NbMo3S4Se4 (Pmm2, #25), I substitutional on S (next to 3 Mo), on 1 of 16 sublattice sites by HSE06+D3(BJ) (remark: doubtful: it includes the strain energy of another functional's geometry) -> substitution energy 0.80 eV
Pt7Cu (Fm-3m), Al substituting for Cu, 1 in 4 by OFR2 (remark: doubtful: it includes the strain energy of another functional's geometry) -> substitution energy -2.37 eV
Cu3AsSe4 (I-42m), N substituting for Se, 1 in 16 by PET-MAD-S 1.6 (machine-learned potential) -> substitution energy 1.85 eV
Zr3NbC2N2 (R-3m, #166), Ta substitutional on Nb, on 1 of 4 sublattice sites by r²SCAN+SOC (remark: doubtful: it includes the strain energy of another functional's geometry) -> substitution energy -0.14 eV